With PBEsol on HSE06 geometries, we obtain for a C dangling bond (backed by three Si) (charge 0; spin moment 1 μB; 0.9 Å into the 4H-SiC from the interface at the C face (000-1) of 4H-SiC; nearest its centre are C at 0.0 Å, Si at 1.9 Å and Si at 1.9 Å) in a stack of SiO2 on the polar faces of 4H-SiC (model 4) (remark: atoms' shifts narrowly missed their lab check; one small model of the interface) an initial-state C 1s binding-energy shift caused by the defect (one atom 0.0 Å from the defect's centre) of 0.40 eV, an initial-state Si 2p binding-energy shift caused by the defect (mean over 3 atoms 1.9 Å from the defect's centre) of -0.05 eV, an initial-state C 1s binding-energy shift caused by the defect (mean over 2 atoms 2.9 Å from the defect's centre) of 0.06 eV, an initial-state Si 2p binding-energy shift caused by the defect (one atom 2.9 Å from the defect's centre) of 0.02 eV, an initial-state C 1s binding-energy shift caused by the defect (one atom 3.0 Å from the defect's centre) of 0.02 eV and an initial-state C 1s binding-energy shift caused by the defect (mean over 6 atoms 3.1 Å from the defect's centre) of 0.00 eV.